DFT results

transition-state theory on rev-vdW-DF2//r2SCAN+rVV10 predicts that the reaction [C8H20NSi]* + Ru(EtCp)2 → EtCp* + [C8H20NSi]Ru(EtCp)* (Ru(EtCp)2 = bis(ethylcyclopentadienyl)ruthenium) at a full inhibitor layer of butyl(dimethylamino)dimethylsilane (bound by SiMe2(nBu)(NMe2) → SiC8H20N* + ½ H2; 1.3 per nm²), less one molecule per cell, on clean Cu(111) surface (cell footprint 1.48 nm², gas pressure set to 10 Pa) (remark: not checked against measurements; from a constrained structure, not a true saddle; the final products' energy is unknown; with estimated vibrations) has a log₁₀ of the net reaction rate per surface site (s⁻¹) at 150 °C, side reactions ignored of -43.9, a log₁₀ of the net reaction rate per surface site (s⁻¹) at 250 °C, side reactions ignored of -35.6 and a log₁₀ of the net reaction rate per surface site (s⁻¹) at 350 °C, side reactions ignored of -30.0. RPBE//r2SCAN+rVV10 gives the reaction Ru(tmm)(CO)3 → Ru(tmm)(CO)2* + CO* (with further changes of bonds; Ru(tmm)(CO)3 = tricarbonyl(trimethylenemethane)ruthenium) on bare CoSi2(111) slab with a Si-Co-Si top trilayer (surface cell area 1.10 nm²) (remark: r2SCAN+rVV10 missed its lab check on barriers; a higher saddle may lie on the way; a lower path may exist) a transition-state energy referenced to the reactants at infinite separation of 0.37 eV. rev-vdW-DF2//r2SCAN+rVV10 gives the reaction MoF6 → MoF5* + F* at a full inhibitor layer of aniline (bound by aniline → C6H6N* + ½ H2; 2.6 per nm²) on clean Mo(110) surface (surface cell area 1.54 nm²) (remark: not checked against measurements; the inhibitors move aside, over an unknown barrier) a transition-state energy referenced to the reactants at infinite separation of -0.35 eV, an inhibitor-induced shift in transition-state energy (inhibited minus uninhibited surface, each at its best site) of 2.20 eV and a ΔE_r for forming the adsorbed products from the non-interacting reactants of -1.35 eV. rev-vdW-DF2//r2SCAN+rVV10 gives the reaction O-H* + MoO2Cl2 → O-MoO2Cl* + HCl at a full inhibitor layer of octylphosphonic acid (bound by OctPO3H2 → OctPO3H2*; 4.5 per nm²), less one molecule per cell, on amorphous Al2O3 surface bearing 7.2 OH groups per nm² (surface cell area 1.11 nm²) (remark: not checked against measurements; from a constrained structure, not a true saddle; one patch of a glass that a learned potential made; the reference layer relaxed to a lower form; the slab has a lower form; the top may be a constrained point on the way into the layer) a transition-state energy referenced to the reactants at infinite separation of 0.50 eV. transition-state theory on ωB97M-V//r2SCAN+rVV10 gives the reaction [C4H9S]* + Hf(NMe2)4 → NMe2* + [C4H9S]Hf(NMe2)3 (Hf(NMe2)4 = tetrakis(dimethylamido)hafnium) at a full inhibitor layer of butanethiol (bound by BuSH + OH* → C4H9S* + H2O; 5.8 per nm²), less one molecule per cell, on hydroxylated hexagonal La2O3(0001), with 10.0 OH per nm² (1.20 nm² cell, gas at 10 Pa) (remark: not checked against measurements; from a constrained structure, not a true saddle; other bonds change too; the final products' energy is unknown; the slab has a lower form; the surface has many forms, and lower ones may exist; with estimated vibrations) a log₁₀ of the net reaction rate per surface site (s⁻¹) at 150 °C, side reactions ignored of -45.8, a log₁₀ of the net reaction rate per surface site (s⁻¹) at 250 °C, side reactions ignored of -38.6 and a log₁₀ of the net reaction rate per surface site (s⁻¹) at 350 °C, side reactions ignored of -33.7. transition-state theory on rev-vdW-DF2//r2SCAN+rVV10 gives HfCl4 adsorbed on a full inhibitor layer of (3-aminopropyl)triethoxysilane (bound by APTES → SiC7H18NO2* + C2H5O*; 1.3 per nm²), less one molecule per cell, on clean W(110) surface (surface cell area 1.48 nm²) (remark: not checked against measurements; with estimated vibrations) an Arrhenius activation energy for molecular desorption (250 °C) of 2.88 eV, a log10 of the molecular desorption rate constant in s⁻¹ at 150 °C of -16.0, a log10 of the molecular desorption rate constant in s⁻¹ at 250 °C of -9.4 and a log10 of the molecular desorption rate constant in s⁻¹ at 350 °C of -5.0. r2SCAN+rVV10 gives the reaction Mo(NMe2)3* + H2 → MoH(NMe2)2* + HNMe2 on amorphous TiO2 with 4.1 OH per nm², carrying the product of O-H* + Mo(NMe2)4 → O-Mo(NMe2)3* + HNMe2 (1.46 nm² cell) (remark: not checked against measurements; a lower path may exist; one patch of a glass that a learned potential made; the precursor's own reaction is doubtful) a reaction barrier from the adsorbed state of 0.73 eV and a transition-state energy referenced to the reactants at infinite separation of 0.68 eV. transition-state theory on rev-vdW-DF2//r2SCAN+rVV10 predicts that bis(N,N'-diisopropylacetamidinato)cobalt adsorbed on amorphous SiO2 with 4.1 OH per nm² (1.45 nm² cell) (remark: not checked against measurements; one patch of a glass that a learned potential made; the slab has a lower form) has an Arrhenius activation energy for molecular desorption (250 °C) of 1.26 eV, a log10 of the molecular desorption rate constant in s⁻¹ at 150 °C of 6.1, a log10 of the molecular desorption rate constant in s⁻¹ at 250 °C of 9.0, a log10 of the molecular desorption rate constant in s⁻¹ at 350 °C of 10.9 and a log10 of the molecular desorption rate constant in s⁻¹ at 450 °C of 12.3. HSE06-D3(BJ)//r2SCAN+rVV10 gives H2 adsorbed on amorphous Ta2O5 with 4.7 OH per nm², carrying the product of O-H* + Ru(acac)3 → O-Ru(acac)2* + Hacac (surface cell area 1.27 nm²) (remark: not checked against measurements; a structure isn't fully relaxed; one patch of a glass that a learned potential made; the slab has a lower form) an energy change on adsorption of the intact molecule (negative if bound) of -0.74 eV. transition-state theory on rev-vdW-DF2//r2SCAN+rVV10 predicts that TiBr4 adsorbed on clean TiN(100) (cell footprint 1.16 nm², gas pressure set to 10 Pa) (remark: not checked against measurements) has a log10 of the equilibrium fractional coverage by the intact molecule at 250 °C, ignoring reactions of 0.0. rev-vdW-DF2//r2SCAN+rVV10 gives GeCl4 adsorbed on amorphous HfO2 surface bearing 6.7 OH groups per nm² (surface cell area 1.19 nm²) (remark: not checked against measurements; one patch of a glass that a learned potential made) an energy change on adsorption of the intact molecule (negative if bound) of -1.00 eV. r2SCAN+rVV10 gives the reaction Hf(NMe2)4 → C8H23HfN4* + H* (by C-H scission; Hf(NMe2)4 = tetrakis(dimethylamido)hafnium) at a full inhibitor layer of 1-hexene (bound by BuCHCH2 → C6H11* + ½ H2; 4.4 per nm²), less one molecule per cell, on clean Ru(0001) surface (surface cell area 1.57 nm²) a q_Bader of the reacting Ru atom at the transition state of 0.07 e, a q_Bader of the reacting C atom at the transition state of 0.22 e and a q_Bader of the reacting H atom at the transition state of -0.04 e. transition-state theory on HSE06-D3(BJ)//r2SCAN+rVV10 gives the reaction O-H* + Ru(EtCp)2 → O-Ru(EtCp)* + EtCpH (Ru(EtCp)2 = bis(ethylcyclopentadienyl)ruthenium) at a full inhibitor layer of butanethiol (bound by BuSH + OH* → C4H9S* + H2O; 4.1 per nm²), less one molecule per cell, on amorphous MoO3 with 4.1 OH/nm² (model of the native oxide on Mo) (cell footprint 1.46 nm², gas pressure set to 10 Pa) (remark: not checked against measurements; a spectator ligand has slipped on or left its metal; from a constrained structure, not a true saddle; its electronic state is in doubt; one patch of a glass that a learned potential made; other bonds change too; with estimated vibrations) a log₁₀ of the net reaction rate per surface site (s⁻¹) at 150 °C, side reactions ignored of -18.2, a log₁₀ of the net reaction rate per surface site (s⁻¹) at 250 °C, side reactions ignored of -15.0 and a log₁₀ of the net reaction rate per surface site (s⁻¹) at 350 °C, side reactions ignored of -12.7. transition-state theory on rev-vdW-DF2//r2SCAN+rVV10 predicts that the reaction Hf(NMe2)4 → C8H23HfN4* + H* (by C-H scission; Hf(NMe2)4 = tetrakis(dimethylamido)hafnium) at a full inhibitor layer of ethanol (bound by EtOH → C2H5O* + H*; 5.1 per nm²), less one molecule per cell, on pristine C54-TiSi2(001) (cell footprint 1.57 nm², gas pressure set to 10 Pa) (remark: not checked against measurements; a lower path may exist; the inhibitors move aside, over an unknown barrier; the slab has a lower form; with estimated vibrations) has an Arrhenius E_a of the reaction from the adsorbed state at 250 °C of 1.61 eV, a log10 of the rate constant from the adsorbed state in s⁻¹ at 250 °C of -7.5 and a log10 of the reactive sticking probability at 250 °C of -21.8. optB88-vdW//r2SCAN+rVV10 predicts that an inhibitor layer of ethanol (bound by EtOH + OH* → C2H5O* + H2O) on wurtzite CoO(0001) with 5.7 bridging OH per nm² (a model of native cobalt oxide) (surface cell area 1.40 nm²) (remark: r2SCAN+rVV10 missed its lab check on layers' densities and losses; this method nearly closes the oxide's gap) has a reaction energy per added molecule from 0 to 0.7 per nm² of -0.17 eV. transition-state theory on HSE06-D3(BJ)//r2SCAN+rVV10 predicts that the reaction Ru(cymene)(chd·H)* + H2 → Ru(chd·H)(H2)* + cymene (with the co-reactant's H-H bond parted) on amorphous Si3N4 with 4.3 NH2 and 4.3 NH per nm², carrying the product of N-H* + Ru(cymene)(chd) → N-Ru(cymene)(chd·H)* (1.16 nm² cell, gas at 10 Pa) (remark: not checked against measurements; a lower path may exist; crowded by its periodic images; its edge-sharing tetrahedra may be unusually reactive; one patch of a glass that a learned potential made; the reference surface relaxed to a lower form; the saddle covers only part of the step; the slab has a lower form; the surface rearranged as it relaxed; with estimated vibrations) has an Arrhenius E_a of the reaction from the adsorbed state at 250 °C of 0.85 eV, a log10 of the rate constant from the adsorbed state in s⁻¹ at 250 °C of 3.3, a log10(k_−1/s⁻¹) for the reverse step at 250 °C of 1.6 and a log10 of the reactive sticking probability at 250 °C of -10.2. transition-state theory on r2SCAN+rVV10 predicts that the reaction N-H* + HfCp(NMe2)3 → N-Hf(C5H5)(NMe2)2* + HNMe2 (HfCp(NMe2)3 = (cyclopentadienyl)tris(dimethylamido)hafnium) on NH2- and H-passivated Si(100)-(2×1) with one of each on every dimer and the NH2 groups lined up on a single side of the row (cell footprint 1.18 nm², gas pressure set to 10 Pa) (remark: this method missed its lab check on sticking probabilities) has an Arrhenius E_a of the reaction from the adsorbed state at 250 °C of 0.44 eV, a log10 of the prefactor of the reaction from the adsorbed state in s⁻¹ at 250 °C of 10.4, a log10 of the rate constant from the adsorbed state in s⁻¹ at 250 °C of 6.2, a log10(k_−1/s⁻¹) for the reverse step at 250 °C of 8.6 and a log10 of the reactive sticking probability at 250 °C of -6.8. HSE06-D3(BJ)//r2SCAN+rVV10 gives the reaction O-[C3H9Si]* + MoO2Cl2 → O-MoOCl2(O[C3H9Si])* at a full inhibitor layer of (dimethylamino)trimethylsilane (bound by SiMe3(NMe2) + H* → SiC3H9* + C2H7N; 2.8 per nm²) on hydroxylated wurtzite ZnO(0001), with 5.6 bridging OH per nm² (1.44 nm² cell) (remark: not checked against measurements; other bonds change too; the polar slab has an unscreened field) a ΔE_r for forming the adsorbed products from the non-interacting reactants of -1.53 eV. transition-state theory on rev-vdW-DF2//r2SCAN+rVV10 gives the reaction Mo(cht)(CO)3 → Mo(cht)(CO)2* + CO* (Mo(cht)(CO)3 = tricarbonyl(cycloheptatriene)molybdenum) on bare cubic TaN(100), distorted (cell footprint 1.54 nm², gas pressure set to 10 Pa) (remark: this method missed its lab check on sticking probabilities; a structure isn't fully relaxed; its electronic state is in doubt; the adsorbed molecule has a nearly broken bond; the ideal slab's distortion is peculiar to this cell; the product can fall back, so it assumes a further step that takes 1 s; with estimated vibrations) a log₁₀ of the net reaction rate per surface site (s⁻¹) at 150 °C, side reactions ignored of -7.4, a log₁₀ of the net reaction rate per surface site (s⁻¹) at 250 °C, side reactions ignored of -5.9, a log₁₀ of the net reaction rate per surface site (s⁻¹) at 350 °C, side reactions ignored of -4.9 and a log₁₀ of the net reaction rate per surface site (s⁻¹) at 450 °C, side reactions ignored of -4.2. r2SCAN+rVV10 predicts that the reaction Ge-H* + MoOCl4 → Ge-Cl* + MoHOCl3 on Si0.5Ge0.5(100) surface with each dimer's Si bearing OH and its Ge bearing H, on alternate sides of the dimer row (surface cell area 1.22 nm²) (remark: this method missed its lab check on barriers; an electron probably moves on adsorption; one random arrangement of the alloy) has a reaction barrier from the adsorbed state of 1.13 eV. transition-state theory on rev-vdW-DF2//r2SCAN+rVV10 gives MoO2Cl2 adsorbed on a full inhibitor layer of (dimethylamino)trimethylsilane (bound by SiMe3(NMe2) → SiC5H14N* + ½ H2; 2.0 per nm²) on clean Rh(111) surface (cell footprint 0.99 nm², gas pressure set to 10 Pa) (remark: not checked against measurements; its electronic state is in doubt; r2SCAN+rVV10's magnetism here may be an artefact; with estimated vibrations) a log10 of the equilibrium fractional coverage by the intact molecule at 400 °C, ignoring reactions of -1.4. transition-state theory on r2SCAN+rVV10 gives tricarbonyl(cycloheptatriene)molybdenum adsorbed on amorphous WO3 with 4.1 OH per nm² (a model of tungsten's native oxide) (1.46 nm² cell, gas at 10 Pa) (remark: not checked against measurements; one patch of a glass that a learned potential made) a log10 of the equilibrium fractional coverage by the intact molecule at 250 °C, ignoring reactions of -6.0. r2SCAN+rVV10 predicts that tetrakis(dimethylamido)hafnium adsorbed on a full inhibitor layer of butylphosphonic acid (bound by BuPO3H2 → PC4H10O3* + ½ H2; 5.4 per nm²), less one molecule per cell, on bare Co(0001) (1.47 nm² cell) has a d(Hf_mol···H_inh), shortest of 3.22 angstrom, a precursor Hf height relative to the top of the undisturbed layer (highest heavy atom) of 2.5 angstrom and a net molecular charge in the adsorbed state (Bader partitioning) of 0.02 e. transition-state theory on r2SCAN+rVV10 predicts that tetrakis(dimethylamido)hafnium adsorbed on a full inhibitor layer of aniline (bound by aniline → C6H6N* + ½ H2; 3.4 per nm²), less one molecule per cell, on clean WC(0001) (W-terminated) (surface cell area 0.88 nm²) (remark: not checked against measurements; crowded by its periodic images; the layer has a lower form; with estimated vibrations) has an Arrhenius activation energy for molecular desorption (250 °C) of 1.10 eV, a log10 of the prefactor of molecular desorption in s⁻¹ at 250 °C of 19.1, a log10 of the molecular desorption rate constant in s⁻¹ at 150 °C of 6.0, a log10 of the molecular desorption rate constant in s⁻¹ at 250 °C of 8.5 and a log10 of the molecular desorption rate constant in s⁻¹ at 350 °C of 10.2.